DFT results

trigonal TiS₂ in #164 (+1.5% uniaxial strain along [11-20]) was studied in WC, where its average Fermi velocity equals 3.359 10⁵ m/s. Within PBE, hexagonal Co₂AgAl in #187 is found to have an average Fermi velocity of 2.162 10⁵ m/s, a DOS spin polarization near EF of -52.85 %, a largest single-site spin moment (m_max) of 1.112 μ_B, a ħω_p (directional average) of 4.750 eV, a Drude ħω_p (ab-plane component) of 4.746 eV and a Drude plasma frequency for light polarized along c of 4.758 eV. RuAl in P-6m2 (on the lattice of RuIr) was studied in rSCAN (remark: doubtful), where its average Fermi velocity equals 4.995 10⁵ m/s. Within SCAN, hexagonal ordered Si₀.₅Ge₀.₅ in #194 is found to have an average Fermi velocity of 12.04 10⁵ m/s and a relative total energy (P3m1 phase taken as zero) of 407.4 meV/atom. D022 ZrAl₃ (on the lattice of ZrGa3) was studied in PBEsol (remark: doubtful), where its average Fermi velocity equals 6.397 10⁵ m/s and its Drude ħω_p (ab-plane component) equals 4.842 eV. Within optB88-vdW, orthorhombic CoAuAg₂ in #25 (on the lattice of IrAuAg2) (remark: doubtful) is found to have an average Fermi velocity of 2.331 10⁵ m/s. Within RPBE, AgInSn in Cm (+2% biaxial strain in the (010) plane) (remark: doubtful) is found to have an average Fermi velocity of 9.854 10⁵ m/s. L12 AuCu₃ (+0.8% biaxial strain in the (001) plane) was studied in PBE (remark: doubtful), where its average Fermi velocity equals 8.323 10⁵ m/s. NaSb in P4/mmm was studied in LDA+SOC, where its average Fermi velocity equals 10.78 10⁵ m/s. monoclinic AuGaSSe in #8 was studied in LDA, where its average Fermi velocity equals 2.999 10⁵ m/s. Within r2SCAN+rVV10, tetragonal TiTaAl₂ in #123 (remark: doubtful) is found to have an average Fermi velocity of 4.395 10⁵ m/s. Within PBE, rhombohedral ordered Sn₀.₅Ge₀.₅ in #166 (remark: doubtful) is found to have an average Fermi velocity of 7.108 10⁵ m/s. Within PBEsol, orthorhombic ordered Ta₀.₅Nb₀.₅P in #25 (remark: doubtful) is found to have an average Fermi velocity of 3.361 10⁵ m/s. As measured, Ag (Fm-3m) has a plasma energy of 9.2 eV (optical constants). fcc Ag was studied in WC, where its average Fermi velocity equals 14.47 10⁵ m/s, its ħω_p (directional average) equals 9.291 eV and its direction-averaged ρλ equals 8.390 10⁻¹⁶ Ω m². rhombohedral MgAg in #166 was studied in PBEsol (remark: doubtful), where its average Fermi velocity equals 10.76 10⁵ m/s. Within PBEsol, cubic OsSi in #221 is found to have an average Fermi velocity of 8.665 10⁵ m/s. hexagonal BaAu₂ in #191 was studied in PBEsol, where its average Fermi velocity equals 6.799 10⁵ m/s. Within r²SCAN, dhcp Al in #194 (started as P63/mmc) (remark: doubtful) is found to have an average Fermi velocity of 13.57 10⁵ m/s. Within r²SCAN, TiPd2Mg in P4/mmm is found to have an average Fermi velocity of 3.694 10⁵ m/s. Within PBEsol, hexagonal ZrN in #194 (-0.8% biaxial strain in the (0001) plane) (remark: doubtful) is found to have an average Fermi velocity of 4.829 10⁵ m/s. Within PBEsol, orthorhombic PtAgCuNi in #47 (on the lattice of PtAgCuAl) is found to have an average Fermi velocity of 2.744 10⁵ m/s, a DOS spin polarization near EF of -22.23 % and a largest single-site spin moment (m_max) of 0.149 μ_B. 1T-GeSe₂ (on the lattice of SnSe2) was studied in LDA (VWN), where its average Fermi velocity equals 3.228 10⁵ m/s. Within PBEsol, hexagonal ordered TiSi₀.₅Ge₀.₅ in #187 (-2% biaxial strain in the (11-20) plane) is found to have an average Fermi velocity of 3.240 10⁵ m/s, a strain energy per atom of 4.974 meV/atom and a half-trace of the in-plane stress tensor (compression negative) of -2.095 GPa. Within SCAN, rhombohedral NaNbO₂ in #166 (remark: doubtful) is found to have an average Fermi velocity of 3.836 10⁵ m/s. Within PBEsol, orthorhombic BaSi in #63 (on the lattice of BaGe) (remark: doubtful) is found to have an average Fermi velocity of 2.748 10⁵ m/s. rhombohedral MgGePAs in #160 was studied in vdW-DF-cx (remark: doubtful), where its average Fermi velocity equals 3.155 10⁵ m/s. tetragonal SnSb in #123 was studied in r²SCAN (remark: doubtful), where its average Fermi velocity equals 11.99 10⁵ m/s. tetragonal Cu in #139 was studied in PBE+D3(BJ) (remark: doubtful), where its average Fermi velocity equals 10.90 10⁵ m/s. Within LDA, cubic TcO₃ in #221 is found to have an average Fermi velocity of 7.759 10⁵ m/s, an arithmetic mean of the Voigt and Reuss shear moduli of 128.5 GPa, an aggregate Young's modulus Y (VRH) of 328.6 GPa, an elastic constant C11 of 629.0 GPa, an elastic constant C12 of 56.56 GPa and an elastic constant C44 of 70.08 GPa. Within r²SCAN, hexagonal HfCrN₂ in #187 is found to have an average Fermi velocity of 1.549 10⁵ m/s. Within LDA, AuCu3-type YSn₃ is found to have an average Fermi velocity of 7.050 10⁵ m/s. Within PBE, hexagonal TaSi in #194 (at 3 GPa) (remark: doubtful) is found to have an average Fermi velocity of 3.857 10⁵ m/s.